Simulation summary

[AM05] MgHfBi (I4/mmm), Mo atom occupying a Hf lattice site, 1 out of 10: DOS within ~0.4 eV of EF = 0.462 states/eV per atom
[PBEsol] V2NiPt3Si6 (Fmm2): ΔEf = -0.42 eV per atom
[PBEsol] VSn3S6Se2 (Cm): DOS within ~0.4 eV of EF = 0.399 states/eV per atom, spin polarization P close to the Fermi level = 42.78 %, highest spin magnetic moment among all atomic sites = 0.727 μ_B
[HSE06] Mg2PdO4 (Cmmm), S atom occupying an O lattice site (4-fold site), 6.25% S doping: unit cell dimension a = 5.946 Å, cell parameter along the b axis = 8.708 Å, c-axis lattice parameter = 3.003 Å, mean dopant–neighbour distance over the 4 closest atoms = 2.360 Å, change in average atomic volume = 2.924 %
[r2SCAN+rVV10] TaNb2VN4 (P-6m2), W atom occupying a vanadium lattice site, 1 out of 4: substitution energy E_sub = 1.33 eV
[r2SCAN+rVV10] gamma-Mg2GeO4, Ag atom occupying a Mg lattice site, 1 out of 16: total spin magnetic moment of the cell = 1 μ_B, highest spin magnetic moment among all atomic sites = 0.446 μ_B
[PBEsol] ordered Cd0.2Mg0.6Zn0.2O (P1): ΔEf = -2.11 eV per atom
[r2SCAN+SOC] ordered Zr0.5Ti0.5TaSi4 (Amm2): DOS within ~0.4 eV of EF = 0.389 states/eV per atom
[r2SCAN] YbZnSn (P6_3mc) (remark: doubtful): ΔEf = -0.61 eV per atom
[HSEsol] Pd3Pb2Te2 (Pmmn), neutral Pd monovacancy (10-fold site), supercell size: 28 atoms: DOS within ~0.4 eV of EF = 0.250 states/eV per atom
[PBEsol] LiUBO5 (P2_1/c), neutral O monovacancy (site 2 of 5), 32-site supercell, all Δμ = 0 relative to the elemental phases: defect formation energy = 4.59 eV
[PET-OMAD-S (machine-learned potential)] Ta3Mo3CN5 (P2): polycrystalline transverse sound velocity = 3.909 km s⁻¹, ΘD (elastic) = 594.3 K